When polar o-ZrO₂ with 6.25% of the cations replaced by Gd and 1.56% of the O sites left vacant as compensation ((001) film, ε_xx = ε_yy = +1%, single SQS cell (Zr₃₀Gd₂O₆₃)) is calculated with r2SCAN+rVV10 (remark: not checked against measurements), the average low-frequency dielectric constant at constant strain is 27.2, the out-of-plane static dielectric constant at fixed strain is 31.1, the average high-frequency dielectric constant ε_∞ is 4.97, the ε_a at fixed strain (static, long axis) is 21.9, the ε_22^S (static) is 28.6 and the static dielectric tensor component ε_33 at fixed strain, with 3 along the polar axis c is 31.1.
We ran r2SCAN+rVV10 on tetragonal (P42/nmc) Hf₀.₅Zr₀.₅O₂ co-doped with 12.5 at.% Ga and 12.5 at.% Nb (cation basis) (zero stress, one Hf₁₂Zr₁₂Ga₄Nb₄O₆₄ special quasirandom structure (SQS)) (remark: this method missed its lab check; the tetragonal cell is distorted, and is tetragonal only on average) and found that its average low-frequency dielectric constant at constant strain is 41.3, its lowest eigenvalue of the clamped static dielectric tensor is 18.6, its intermediate principal static dielectric constant at constant strain is 49.5 and its largest principal low-frequency dielectric constant, clamped (fixed strain) is 55.8.
When polar orthorhombic (Pca21) ZrO2 with uncompensated vacancies on 3.12% of the O sites ((001) film at -2% biaxial strain, Zr32O62 cell) is calculated with r2SCAN+rVV10 (remark: not checked against measurements), the average low-frequency dielectric constant at constant strain is 23.6, the out-of-plane static dielectric constant at fixed strain is 25.9, the average high-frequency dielectric constant ε_∞ is 5.51, the ε_a at fixed strain (static, long axis) is 20.5, the ε_22^S (static) is 24.4 and the static dielectric tensor component ε_33 at fixed strain, with 3 along the polar axis c is 25.9.
We ran r²SCAN on HfO₂:Al (6.25 cat%) in the monoclinic P21/c phase with compensating V_O on 1.56% of sites (+1% biaxial strain relative to the polar phase's (001) plane, lowest-energy orientation for this phase, one Hf₃₀Al₂O₆₃ SQS cell) (remark: not checked against measurements) and found that its average low-frequency dielectric constant at constant strain is 17.1, its clamped static ε_⊥ with the long axis and the twofold axis in-plane is 19.8, its average high-frequency dielectric constant ε_∞ is 4.44, its lowest eigenvalue of the clamped static dielectric tensor is 14.4, its intermediate principal static dielectric constant at constant strain is 17.0 and its largest principal low-frequency dielectric constant, clamped (fixed strain) is 20.0.
When cerium-doped tetragonal-phase ZrO₂ (P42/nmc), doping level 12.5% of cation sites (+2% biaxial strain relative to the polar phase's (001) plane, lowest-energy orientation for this phase, one Zr₂₈Ce₄O₆₄ SQS cell) is calculated with r²SCAN (remark: the same calculation in r2SCAN+rVV10 missed its lab check; the tetragonal cell is distorted, and is tetragonal only on average), the average low-frequency dielectric constant at constant strain is 21.2, the strain-clamped static relative permittivity normal to the film, fourfold axis perpendicular to the film normal is 22.9, the lowest eigenvalue of the clamped static dielectric tensor is 16.8, the intermediate principal static dielectric constant at constant strain is 23.2 and the largest principal low-frequency dielectric constant, clamped (fixed strain) is 23.7.
When the layered Ruddlesden-Popper perovskite Ba₂ZrO₄ (single-domain P42/ncm phase at 0 K, (001) thin film with +2% in-plane biaxial strain, axes as in the undistorted RP cell, a ≤ b, strain held fixed) is calculated with LDA (remark: not checked against measurements), the isotropic average of the static dielectric tensor is 39.7, the out-of-plane static dielectric constant is 17.7, the ε_s along a is 50.7, the static dielectric tensor component ε_bb is 50.7 and the c-axis static dielectric constant is 17.7.
We ran LDA on the anatase polymorph of TiO₂ (-3% biaxially strained (001) film, I41/amd structure, axes as in the parent anatase cell, a ≤ b, single-domain fixed-strain response at 0 K) (remark: the same calculation in r2SCAN+rVV10 missed its lab check; its symmetry isn't settled) and found that its isotropic average of the static dielectric tensor is 30.7, its out-of-plane static dielectric constant is 26.0, its ε_s along a is 33.0, its static dielectric tensor component ε_bb is 33.0 and its c-axis static dielectric constant is 26.0.
We ran r²SCAN on HfO₂ (Pca2₁) doped with Ce at 6.25% of the cation sublattice ((111) film, ε_xx = ε_yy = +3%, single SQS cell (Hf₃₀Ce₂O₆₄)) (remark: not checked against measurements) and found that its average low-frequency dielectric constant at constant strain is 29.2, its out-of-plane static dielectric constant at fixed strain is 26.3, its average high-frequency dielectric constant ε_∞ is 4.82, its ε_a at fixed strain (static, long axis) is 21.7, its ε_22^S (static) is 31.6 and its static dielectric tensor component ε_33 at fixed strain, with 3 along the polar axis c is 34.5.